Simulation summary

reaction between F3Si-OH and HF
functional: OrbMol (a learned potential, on PBE0 structures)
E_act: 0.809 eV
reaction energy: -0.296 eV

Pb hopping along Si²⁺-S(for O)-Si⁴⁺ at a rough Si(001)/SiO2 interface (across 26: Si-O-Si 159°)
functional: r²SCAN (VASP, relaxed)
formation energy E_f relative to the atom in bulk crystalline Si: 0.75 eV
net energy change on hopping: 0.153 eV

O2 on Rh(111) precovered with 1/2 ML O under -2% strain
functional: the mean of r²SCAN and BEEF-vdW
dissociation barrier of O2: 0.71 eV
O2 dissociative adsorption energy E_ads: -0.959 eV
work function before O2 adsorption: 6.48 eV

O hopping along Ge(for Si⁴⁺)-CH2(for O)-Si⁴⁺ in amorphous SiO2 with an oxygen vacancy (across 37: Si-O-Si 147°) at -6.0% strain
functional: PET-MAD (a learned potential)
net energy change on hopping: -0.887 eV
migration barrier: 2.03 eV

C for Si in the film (site 2, with 3 Ni and 2 Si as neighbours) at a contact of amorphous Ni0.50Si0.50 on Si, sample 3
functional: a tunnelling model on r²SCAN (VASP, relaxed, force limit: 0.015)
log₁₀ of contact resistivity ρc in Ω-cm²: -8.92

Sb for Si in plane 5 (site 1, with 3 Ge and 1 Si as neighbours) at a contact of amorphous Ti0.50(Si,Ge)0.50 on Si0.5Ge0.5, sample 16
functional: r²SCAN (VASP, relaxed, spin orbit: False)
E_seg (bulk → site): -0.697 eV
change in electron barrier height (ΔΦB,n): -0.996 eV
excess volume introduced by the dopant: 9.65 Å3

Sn-doped a-Ti0.50Si0.50/Si contact (sample 15, dopant on Si site 7 in the film, coordination 7 Ti + 1 Si)
functional: r2SCAN
excess volume introduced by the dopant: 3.16 Å3
residual ΔE after dopant removal: 0.0060 eV
magnitude of the residual volume change after removing the dopant: 0.73 Å3

Mo Σ11(113) GB (configuration 2) with interstitial C at site 2
functional: PET-MAD (a learned potential)
grain boundary segregation energy per defect: -1.76 eV
grain boundary energy per unit area: 1.52 J/m2
excess volume: 0.239 Å

Σ5(310) grain boundary in molybdenum with phosphorus replacing the host atom at the small-volume site
functional: r²SCAN (our DFT code, relaxing)
grain boundary segregation energy per defect: -2.41 eV
excess volume: 0.769 Å
resistance-area product: 1.217 fΩ m²

Ge hopping along O-Sn(for Si⁴⁺)-O at a Si(001)/SiO2 interface, model A (around 8: Si-O-Si 134° and 125°)
functional: PET-MAD (a learned potential)
formation energy E_f relative to the atom in bulk crystalline Si: 2.62 eV
migration barrier: 0.202 eV

atom of phosphorus inserted among 1 Ti, 2 Ge and 4 Si neighbours in a void of the amorphous Ti0.50(Si,Ge)0.50 contact film on Si0.5Ge0.5 (sample no. 14, site no. 1)
functional: a tunnelling model on HSE06 with spin–orbit coupling
log₁₀ of contact resistivity ρc in Ω-cm²: -8.75

germanium diffusion via the Si¹⁺-O-C pathway with C on the Si²⁺ site in Si(110)/SiO2 interface model A (across path 10, ∠Si-O-Si = 139°) at a strain of +4.2%
functional: HSE06
net energy change on hopping: -1.21 eV
migration barrier: 1.81 eV

In for Si in plane 5 (site 1, with 4 Si as neighbours) at a contact of amorphous Ti0.50Si0.50 on Si, sample 2
functional: r²SCAN (VASP, relaxed)
E_seg (bulk → site): -0.493 eV
change in electron barrier height (ΔΦB,n): 0.718 eV
excess volume introduced by the dopant: 7.32 Å3

oxidative addition of the H3Ge–OH bond to Al(CH3)
functional: MP2 (Psi4)
dissociation energy of the complex back to reactants: 42.55 kJ/mol
insertion barrier ΔE‡: -22.47 kJ/mol
product energy relative to separated reactants: -266.55 kJ/mol

the insertion of P(OH) into H3Si-Br
functional: OrbMol (a learned potential, on PBE0 structures)
dissociation energy of the complex back to reactants: 11.37 kJ/mol
insertion barrier ΔE‡: -17.70 kJ/mol
product energy relative to separated reactants: -185.75 kJ/mol

Σ7(123) grain boundary in Mo with S in hole 1 and S for its roomy atom
functional: PET-MAD (a learned potential)
grain boundary segregation energy per defect: -1.63 eV
grain boundary energy per unit area: -1.07 J/m2
excess volume: 1.72 Å